{"formula": "HCOOH(ads) → COOH(ads) + H(ads) on Mo(110) at a Br precoverage of 5.3 nm⁻²", "case": "1.12 nm² surface supercell", "xc": "rev-vdW-DF2", "remark": "this method missed its lab check on clean surfaces' barriers; the barrier may be too high, as the path starts above the reactants' lowest state; the layer rearranges into a higher form than its reference, and a lower one may exist; any barrier to entering the layer is left out", "energy of the transition state relative to the gas-phase reactant [eV]": -0.64}
{"formula": "splitting of surface-bound HCOOH into surface-bound CHOH and one O adatom on Ru(0001) with C6H5C2H5 preadsorbed at an areal density of 1.3 nm⁻²", "case": "1.59 nm² cell, PhEt: ethylbenzene", "xc": "r2SCAN+rVV10//rev-vdW-DF2", "remark": "the same calculation in rev-vdW-DF2 missed its lab check on clean surfaces' barriers; any barrier to entering the layer is left out", "energy of the transition state relative to the gas-phase reactant [eV]": -0.47}
{"formula": "SiH₃Cl(ads) → SiH₂Cl(ads) + H(ads) on TiSi₂(111) (C54 phase, Si termination, Cl precoverage 10.3 nm⁻²)", "case": "1.36 nm² surface supercell", "xc": "optB88-vdW//rev-vdW-DF2", "remark": "the same calculation in rev-vdW-DF2 missed its lab check on clean surfaces' barriers; the layer has a lower arrangement that the search missed; the surface itself rearranges; counts from the reactant's rearranged layer; the top may be too high, as its layer is in a higher form than the reactant's; may include a further rebuilding of the surface", "energy of the transition state relative to the gas-phase reactant [eV]": 0.97}
{"formula": "*Al(CH₃)₃ → *Al(CH₃)₂ + *CH₃ on Al₃Sc(111) (Al/Sc-terminated, Sc precoverage 10.3 nm⁻²)", "case": "1.16 nm² surface supercell", "xc": "r2SCAN+rVV10//rev-vdW-DF2", "remark": "the same calculation in rev-vdW-DF2 missed its lab check on clean surfaces' barriers; the barrier may be too high, as the path starts above the reactants' lowest state", "energy of the transition state relative to the gas-phase reactant [eV]": -2.25, "energy of the transition state less that on the clean surface, both relative to the gas [eV]": -1.26}
{"formula": "reaction Rh(C2H4)2(Cp)* → Rh(cyclo[CCHCHCHCH])(C2H4)2* + H* on Rh(111) precovered with 10.2 O per nm²", "case": "1.57 nm² surface supercell", "xc": "r2SCAN+rVV10//rev-vdW-DF2", "remark": "the same calculation in rev-vdW-DF2 missed its lab check on clean surfaces' barriers; any barrier to entering the layer is left out; the slab's lower magnetic state isn't used", "energy of the transition state relative to the gas-phase reactant [eV]": -0.97}
{"formula": "elementary step O₂* → 2 O* on the Si termination of tetragonal MoSi₂(112) at a precoverage of 12.1 O nm⁻²", "case": "1.24 nm² surface supercell", "xc": "RPBE//rev-vdW-DF2", "remark": "the layer has a lower arrangement that the search missed; the surface itself rearranges; the layer rearranges into a higher form than its reference, and a lower one may exist; may include a further rebuilding of the surface; the path may rise further; any barrier to entering the layer is left out; only an estimate, as no saddle converged", "energy of the transition state relative to the gas-phase reactant [eV]": -1.32}
{"formula": "*AlF₂I → *AlFI + *F on the Al/Rh-terminated RhAl(110) facet", "xc": "rev-vdW-DF2", "remark": "this method missed its lab check", "energy of the transition state relative to the gas-phase reactant [eV]": -1.44}
{"formula": "the reaction Al(CH3)2F* → Al(CH3)2* + F* on W(110)", "xc": "r2SCAN+rVV10//rev-vdW-DF2", "remark": "the same calculation in rev-vdW-DF2 missed its lab check", "energy of the transition state relative to the gas-phase reactant [eV]": -1.58}